formula; system; functional; remark; Bader charge of C (ground state) [e]; Bader charge of C (with the core hole, counting its charge) [e]; adsorbate's gain of Bader electrons with the core hole (which overstates the charge transfer)
bare Mo(110); C atom (bonded to 2 H, C and Zn, and to Mo of the surface) of intact adsorbed ZnEt2, coverage 0.89 per nm²; r²SCAN on r²SCAN+rVV10 geometries; at best metastable, as a reacted form is lower; -0.40; -1.17; 0.64